Simulation summary

PBEsol gives GaAlPSb in Pmm2, No. 25 a shear modulus (VRH average) of 37.23 GPa, a polycrystalline Young's modulus (Hill) of 94.05 GPa, a VRH Poisson's ratio of 0.263, a hardness (Vickers, empirical estimate) of 5.621 GPa and a longitudinal sound velocity vl (polycrystalline) of 5.216 km/s.
HSE06 predicts that Cd2HgZnS4 in P-4m2, No. 115 (using the Cd2HgZnSe4 cell parameters) has a calculated Eg of 1.42 eV.
PBEsol predicts that In6P5Sb in C222, No. 21 has a frequency of the lowest Γ-point optical mode (negative values denote imaginary frequencies) of 49.13 1/cm, a mean phonon thermal conductivity κph at a temperature of 300 K of 16.30 W m⁻¹ K⁻¹ and a direction-averaged lattice contribution to the thermal conductivity at 300 K with every element isotopically pure of 16.36 W m⁻¹ K⁻¹.
r2SCAN+D3(BJ)-ATM gives ZrSn2S3Se3 in P3m1, No. 156 an average volume per atom of 24.8 Å^3/atom.